Simulation summary

r²SCAN predicts that Sr-doped polar orthorhombic Hf0.25Zr0.75O2 (Pca2₁) with Sr on 6.25% of cation sites and charge-compensating vacancies on 3.12% of O sites (fully relaxed (zero stress), one Zr23Hf7Sr2O62 SQS realization, single ferroelectric domain, Voigt axes 1 ∥ long lattice vector and 3 ∥ P counted from fluorite) (remark: not checked against measurements) has a piezoelectric charge coefficient (d33) of -1.9 pm/V, a piezoelectric charge coefficient (d31) of -2.2 pm/V, a piezoelectric charge coefficient (d32) of -4.4 pm/V, a piezoelectric charge coefficient (d15) of -6.2 pm/V, a piezoelectric charge coefficient (d24) of 6.3 pm/V and an effective piezoelectric coefficient d33,f of a clamped film along c of -3.98 pm/V.

HISS predicts that defect complex of an oxygen vacancy and an added nitrogen atom near the a-Al2O3/a-InGaZnO4 heterointerface (within non-crystalline InGaZnO4, 1.5 Å from interface no. 1) (remark: one site in one model; a nearby site is lower; a lower state of another sort isn't counted; a lower structure may be missing; the passivant doesn't stay bonded at the defect; includes a wider rearrangement of the stack; its depth differs with its charge; not checked against measurements) has a binding energy of N relative to a free N atom (positive if bound), Fermi level at the VBM of amorphous InGaZnO4 of 9.68 eV and an energy gain on capture of a free N atom (positive if bound), Fermi level at the centre of the a-InGaZnO4 gap of 4.35 eV.

r²SCAN gives an Al–In defect pair (Al_Hf–In_Hf) in monoclinic hafnium(IV) oxide (in the q = -2 charge state) (remark: such values missed their lab check) an O 1s EB(defective) − EB(pristine) in the initial-state picture for an atom 0.8 Å from the defect centre of -0.94 eV, an O 1s EB(defective) − EB(pristine) in the initial-state picture for an atom 2.2 Å from the defect centre of -0.57 eV, an O 1s EB(defective) − EB(pristine) in the initial-state picture for an atom 2.3 Å from the defect centre of -0.62 eV, an O 1s EB(defective) − EB(pristine) in the initial-state picture for an atom 2.4 Å from the defect centre of -0.35 eV, an initial-state O 1s core-level binding-energy shift relative to the perfect crystal (single atom 3.0 Å from the defect center, lower value of the 2 inequivalent sites at that distance) of -0.54 eV and an O 1s BE shift vs. defect-free bulk in the initial-state approximation (single atom 3.0 Å from the defect centre, higher-valued of 2 environments at this distance) of -0.40 eV.

RPBE predicts that a single Co adatom at a close-packed step of fcc Co(100) (remark: the same calculation in r2SCAN+rVV10 missed its lab check on barriers) has a migration barrier on the upper terrace, by hopping of 0.691 eV, an Ed for hopping along the lower side of the step edge of 0.347 eV, an interlayer hopping barrier Ea, upper step edge → lower terrace of 1.062 eV, an ES barrier for descent by hopping, E_saddle(step) − E_saddle(terrace) of 0.412 eV, a descent saddle-point energy for the exchange mechanism, relative to the upper-edge adsorption site of 0.776 eV and an ES barrier for descent by exchange, E_saddle(step) − E_saddle(terrace) of 0.126 eV.

r²SCAN on r²SCAN+rVV10 geometries gives a surface Zr atom (bonded to 6 O, and to C of the adsorbate; 0.8 Å below the adsorbate-free surface's top heavy atom) beside intact adsorbed AlEt3 on clean m-ZrO2(-111) (0.75 nm⁻² coverage) a ground-state q_Bader(Zr) of 2.64 e and a Bader charge on Zr in the core-hole state, including the charge of the hole of 2.63 e.

r²SCAN gives decohesion at a (100) layer of interstitial hydrogen atoms in cubic iridium [Fm-3m, #225] (H areal density 27.08 nm⁻², i.e. 2 per 2D primitive cell, uncharged cell, interlayer spacing 1.92 Å at the cut) (remark: the guests by themselves already part the crystal) a relaxed ΔW_sep per H atom (bulk-to-surface E_seg, negative if embrittling) of -1.45 eV and a relaxed (W_sep − W_sep,pure)/W_sep,pure of -98.2 %.

LAK on r²SCAN geometries predicts that an O atom (neighbours Ga at 1.84 Å (which has 4 O), In at 2.08 Å (5 O), In at 2.14 Å (5 O); 3.66 Å from the defect) at an O vacancy (charge +2; the missing O was bonded to 1 In and 2 Ga; nearest metals Ga at 1.7 Å, Ga at 1.8 Å, In at 2.1 Å, Ga at 2.9 Å and Ga at 3.2 Å) in amorphous indium gallium oxide with an atomic In:Ga ratio of 1:1 (remark: such values missed their lab check; a learned potential made the glass; includes a lasting rearrangement of the glass) has a nuclear quadrupole coupling constant C_Q of ¹⁷O of 5.32 MHz and a ηQ of 0.35.

rev-vdW-DF2 predicts that the reaction Hf(CH3O)(MeCp)2(CH3)(NH2)* + H* → Hf(CH3O)(MeCp)2(NH2)* + CH4* on Hf/N-terminated HfN(100) (remark: this method puts whole depositions too far uphill) has a ΔrE for separately adsorbed species of -0.96 eV.

RPBE//rev-vdW-DF2 predicts that atomic O adsorbed on Rh(211) precovered with 5.6 O per nm² (1.78 nm² cell) (remark: the same calculation in rev-vdW-DF2 missed its lab check on clean surfaces; the layer rearranges into a higher form than its reference, and a lower one may exist) has a formation energy (reference species: H2O(g), H2(g)) of 1.25 eV.

transition-state theory on RPBE with r²SCAN+rVV10's prefactor predicts that one Au adatom on the Al(111) surface biaxially compressed by 1.5% (remark: not checked against measurements) has a hopping rate per path in the easiest direction at 25 °C of 1.4e+10 s⁻¹ and a hopping rate per path in the easiest direction at 100 °C of 3.6e+10 s⁻¹.

HSE06//r²SCAN+rVV10 predicts that free-OH-terminated a-SiO2 with 0.7 HF/nm² adsorbed (rearranged structure) (1.45 nm² slab cell) (remark: a rebuilt layer, which a real surface needn't reach; one patch of a glass that a learned potential made) has a vacuum level shift relative to the unmodified surface, referenced to the electrostatic potential deep in the slab of 0.09 eV.

HSE06 on r²SCAN+rVV10 geometries gives Ca-Sn codoped zincblende AlN with 4.17% and 4.17% of the cations replaced, respectively (zero pressure, one Al44Ca2Sn2N48 SQS) (remark: not checked against measurements) an energy difference from the wurtzite phase, E − E_wurtzite of 65.0 meV per formula unit.